Cu4HgS3Se2 (space group Cm, no. 8) was studied in MACE-MPA-0 (machine-learned potential), where its formation energy per atom equals -0.14 eV per atom. Ca4CCl4 (space group I4/mmm) was studied in GGA-PBEsol, where its formation energy per atom equals -1.56 eV per atom. Within PET-OMAD-S (machine-learned potential), AlInScN3 (space group Cm, no. 8) is found to have a formation energy per atom of -1.05 eV per atom. Within GGA-PBEsol, MgCdS2O8 (space group Amm2) is found to have a formation energy per atom of -1.73 eV per atom. YSc2InN4 (space group R3m) was studied in PBE+D2 (remark: doubtful: it includes the strain energy of another functional's geometry), where its formation energy per atom equals -1.38 eV per atom. Within AM05, Zn2MgO3 (space group P3m1, no. 156) (P3m1 site ordering, fraction of unlike pairs = 17%) (remark: doubtful: it includes the strain energy of another functional's geometry) is found to have a formation energy per atom of -1.81 eV per atom. CuRuTaTi (space group P4mm, no. 99) was studied in PET-OMat-S (machine-learned potential), where its formation energy per atom equals -0.26 eV per atom. SnCdCl4 (space group C2/m, no. 12) was studied in optB88-vdW (remark: doubtful: it includes the strain energy of another functional's geometry), where its formation energy per atom equals -1.24 eV per atom.